low-density a-InGaZnO4 (ρ = 5.24 g/cm³), Ga atom (bonded to 4 O; 3.33 Å from the defect) at an O vacancy holding one H (charge +1; as H on metal; the missing O was bonded to 1 In, 1 Ga and 1 Zn; nearest metals Zn at 1.8 Å, In at 2.0 Å, Ga at 2.8 Å, Zn at 3.0 Å and Zn at 3.3 Å); LAK on r2SCAN geometries (remark: such values missed their lab check; a learned potential made the glass; the structure isn't a minimum in HSE06); ⁷¹Ga QCC (C_Q): 13.5 MHz